Simulation summary

## PbSn2Ca3Te6 [C2/m], -0.5% equibiaxial strain in (001)
HSE06 results
volume: 32.6 Å³ per atom

## alpha-Bi2SeO5, -0.8% equibiaxial strain in (100)
HSE06+D3(BJ) results
theoretical band gap: 4.10 eV